PBEsol+SOC predicts that Ni4 Pt1 (I4/m) has a density of states within about 0.2 eV of the Fermi energy of 1.548 states/eV per atom, a largest local spin magnetic moment μ_spin of 0.612 μB and a max. abs. orbital moment on a single atom of 0.102 μB.
r2SCAN-L predicts that Co1 Cu1 Nb1 Rh1 (F-43m) has a density of states within about 0.2 eV of the Fermi energy of 0.343 states/eV per atom and a mean Fermi speed of 3.781 10⁵ m/s.
DFT (PBEsol) predicts that Au2 Nb1 (Fd-3m) has a density of states within about 0.2 eV of the Fermi energy of 1.710 states/eV per atom, a G_Hill of 35.22 GPa, a Hill-averaged Young's modulus of 99.53 GPa, an elastic modulus C11 of 249.7 GPa, an elastic modulus C12 of 161.4 GPa and an elastic modulus C44 of 30.27 GPa.
DFT (PBEsol) gives Mn1 Rh6 Ta1 (P4/mmm) a density of states within about 0.2 eV of the Fermi energy of 0.918 states/eV per atom, a spin polarization near E_F of 31.34 % and a largest local spin magnetic moment μ_spin of 3.144 μB.
HSE12s predicts that La3 N2 Sn1 (I4/mmm) (under 2 GPa pressure) has a density of states within about 0.2 eV of the Fermi energy of 0.364 states/eV per atom.
SOGGA gives Ag6 Ca1 Ge2 (P4/mmm) (ε_biax = +2% in the (001) plane, all other strains zero) a density of states within about 0.2 eV of the Fermi energy of 0.277 states/eV per atom, an E_strain of 7.689 meV/atom and an average of the two in-plane principal stresses (tension taken as positive) of 3.379 GPa.
DFT (PBEsol) gives Ge1 In4 Ti5 (P4/mmm) a density of states within about 0.2 eV of the Fermi energy of 0.776 states/eV per atom.
DFT (PBEsol) predicts that δ-Al3Ni2 has a density of states within about 0.2 eV of the Fermi energy of 0.263 states/eV per atom.
r2SCAN meta-GGA predicts that Hf3 N1 V1 (Pm-3m) (in the unit cell of Hf3TaN) (remark: doubtful) has a density of states within about 0.2 eV of the Fermi energy of 0.700 states/eV per atom, a largest local spin magnetic moment μ_spin of 0.001 μB and a spin polarization near E_F of -22.08 %.
DFT-LDA gives AuCu3Sn4 (C2/m) (-0.8% biaxial strain in the (100) plane) a density of states within about 0.2 eV of the Fermi energy of 0.319 states/eV per atom.
sX-LDA gives Ta2Re7 (P-3m1) a density of states within about 0.2 eV of the Fermi energy of 0.660 states/eV per atom.
DFT (PBEsol) gives Ag1 Cd1 (Pm-3m) (+2.25% equibiaxial strain in (001)) a density of states within about 0.2 eV of the Fermi energy of 0.252 states/eV per atom, a mean Fermi speed of 15.24 10⁵ m/s and an average of the two in-plane principal stresses (tension taken as positive) of -0.241 GPa.